{"compound": "ZrNi7", "space_group": "P-6m2, #187", "method": "MACE-MPA-0 (machine-learned potential)", "lowest optical-branch frequency at the BZ center (negative for an imaginary mode) [cm-1]": 91.77}
{"compound": "ordered In0.4Al0.6P0.2As0.8", "space_group": "Imm2, #44", "system": "(001) plane strained biaxially by +1%", "method": "r2SCAN+D3(BJ)", "calculated minimum direct band gap [eV]": 1.565}
{"compound": "Pd7Ge", "space_group": "Fm-3m, #225", "system": "(001) plane strained biaxially by -1.2%", "method": "PET-OMat-S (machine-learned potential)", "ΔE vs. the undeformed cell [meV/atom]": 1.286, "mean in-plane stress σ_∥ (positive = tensile) [GPa]": -1.159}
{"compound": "In2ZrBr2I4", "space_group": "C2/m", "method": "hybrid DFT (HSE06)", "remark": "doubtful", "hole conductivity effective mass (directional harmonic mean) [m_0]": 0.831}
{"compound": "Sr3Zr2Se7", "space_group": "I4/mmm, #139", "method": "DFT (PBEsol)", "mean atomic volume [Å^3/atom]": 28.3}
{"compound": "V5W3", "space_group": "P4/mmm", "method": "PET-OMAD-S (machine-learned potential)", "bulk modulus K [GPa]": 212}
{"compound": "Cr2GaN", "space_group": "R3m", "system": "spins ferromagnetic", "method": "WC", "magnetic moment per atom [μB/atom]": 0.00}
{"compound": "Ni2Se", "space_group": "Cmcm", "system": "-1% uniaxial strain along [001]", "method": "hybrid DFT (HSE06)", "DOS within ~0.2 eV of E_F [states/eV per atom]": 0.529}
{"compound": "tetragonal calcium titanate", "system": "(001) plane strained biaxially by -1.5%", "method": "DFT (r2SCAN)", "strain along the (001) plane normal [%]": 0.991}
{"compound": "TiZnBi", "space_group": "I4/mmm", "method": "vdW-DF-cx", "remark": "doubtful: it includes the strain energy of another functional's geometry", "formation energy from the elements [eV per atom]": -0.17}
{"compound": "TiPd2", "space_group": "I4/mmm, #139", "system": "uniaxial strain ∥ [100]: -3%", "method": "WC", "DOS within ~0.2 eV of E_F [states/eV per atom]": 0.610, "mean carrier speed at the Fermi energy [10⁵ m/s]": 3.524}
{"compound": "La2Ru3CoAl4", "space_group": "P-4m2, #115", "method": "DFT (r2SCAN)", "second-order elastic constant C33 [GPa]": 153.4, "second-order elastic constant C44 [GPa]": 12.14, "Poisson's ratio from the Hill-averaged bulk and shear moduli": 0.370, "polycrystalline P-wave velocity [km/s]": 4.648, "v_t (polycrystal) [km/s]": 2.110, "Debye temperature Θ_D from the average sound velocity [K]": 266.5}
{"compound": "Y2Pd12BiP", "space_group": "I4/mmm, #139", "method": "SevenNet-0 (machine-learned potential)", "lowest optical-branch frequency at the BZ center (negative for an imaginary mode) [cm-1]": -100.8}
{"compound": "Pb5SnS5Se", "space_group": "P3m1, #156", "method": "DFT (PBEsol)", "mean atomic volume [Å^3/atom]": 25.8}
{"compound": "Rb2SiH5F", "space_group": "I4mm, #107", "method": "AM05", "second-order elastic constant C33 [GPa]": 26.04, "second-order elastic constant C44 [GPa]": 8.71, "Poisson's ratio from the Hill-averaged bulk and shear moduli": 0.267, "polycrystalline P-wave velocity [km/s]": 3.314, "v_t (polycrystal) [km/s]": 1.869, "Debye temperature Θ_D from the average sound velocity [K]": 248.8}
{"compound": "Ni3In", "space_group": "Pm-3m", "system": "+3% shear strain between [001] and [110]", "method": "DFT (PBEsol)", "magnetic moment per atom [μB/atom]": 0.17}